According to HSE06, the Sr2FeO3 (0 0 1) surface (Immm) (12.4 Å thick film) (remark: doubtful: it includes the strain energy of another functional's geometry) has a surface energy of 0.67 J/m².

According to GGA-PBEsol, the TaNb4Ru5 (1 0 1) surface (P4/m) (11.2 Å thick film) has a surface energy of 2.78 J/m².

According to r²SCAN, the (001) surface of RhAsS (P213) (11.5 Å film) has a surface energy of 1.22 J/m².

At the GGA-PBEsol level, the ZrNbRuC (11-20) surface (P-6m2) (7.8 Å thick film) shows a surface energy of 2.37 J/m².

According to TM, the Ta2InSe2S2 (1 0 0) surface (Imm2) (6.8 Å thick film) (remark: doubtful: it includes the strain energy of another functional's geometry) has a surface energy of 1.03 J/m².

At the GGA-PBEsol level, the (100) surface of YRu2GeSi (I4mm) (4.2 Å film) shows a surface energy of 2.24 J/m².

According to HSE06, the (110) surface of Zr2RuPd (P4/mmm) (9.1 Å film) (remark: doubtful: it includes the strain energy of another functional's geometry) has a surface energy of 1.60 J/m².

At the HSE06 level, the K2AuCoO4 (0 1 0) surface (Amm2) (11.1 Å thick film) shows a surface energy of 0.21 J/m².

At the PET-OMAD-S (machine-learned potential) level, the Nb3WMo6 (0 1 0) surface (P21/m) (4.5 Å thick film) shows a surface energy of 2.77 J/m².

At the r2SCAN+rVV10 level, the MgLa2MnO6 (11-20) surface (R-3) (8.2 Å thick film) (remark: doubtful: it includes the strain energy of another functional's geometry) shows a surface energy of 1.57 J/m².

At the r²SCAN level, the VNiGa2 (1 1 0) surface (P4/mmm) (3.8 Å thick film) shows a surface energy of 1.56 J/m².

At the r²SCAN level, the Pd2Te3 (10-10) surface (P-3m1) (7.1 Å thick film) shows a surface energy of 0.33 J/m².

According to MEAM (force field), the alpha″-Fe8N (1 0 1) surface (8.3 Å thick film) has a surface energy of 2.00 J/m².

At the SevenNet-l3i5 (machine-learned potential) level, the Cd2OSe (1 0 0) surface (Pnma) (9.0 Å thick film) shows a surface energy of 0.32 J/m².

At the r²SCAN level, the (001) surface of Sr2Ga3 (Cmcm) (10.8 Å film) shows a surface energy of 0.90 J/m².

According to PET-OMat-S (machine-learned potential), the (001) surface of In2Se (Cmcm) (15.0 Å film) has a surface energy of 0.10 J/m².

At the HISS level, the NbRuNiAl (1 1 0) surface (F-43m) (10.7 Å thick film) (remark: doubtful: it includes the strain energy of another functional's geometry) shows a surface energy of 2.15 J/m².

According to HSE06, the Zr4CrZn3 (1 1 0) surface (P4/mmm) (6.9 Å thick film) (remark: doubtful: it includes the strain energy of another functional's geometry) has a surface energy of 1.52 J/m².

According to r²SCAN, the (001) surface of Cs2Po5 (C2/m) (10.6 Å film) has a surface energy of 0.16 J/m².

At the HSEsol level, the Fe3Pd5 (1 1 0) surface (P4/mmm) (7.6 Å thick film) (remark: doubtful: it includes the strain energy of another functional's geometry) shows a surface energy of 1.78 J/m².

According to GGA-PBEsol, the (100) surface of Cd3Zn2SeTe4 (I-4m2) (4.4 Å film) has a surface energy of 0.25 J/m².

At the r²SCAN level, the (001) surface of Sr2AgGe2 (C2/m) (9.8 Å film) shows a surface energy of 0.99 J/m².

At the HSE06 level, the Pt3Pd2 (1 1 0) surface (I4/mmm) (5.8 Å thick film) (remark: doubtful: it includes the strain energy of another functional's geometry) shows a surface energy of 1.82 J/m².

According to HSE06, the B5As3Sb2 (1 0 0) surface (C2) (11.7 Å thick film) (remark: doubtful: it includes the strain energy of another functional's geometry) has a surface energy of 1.78 J/m².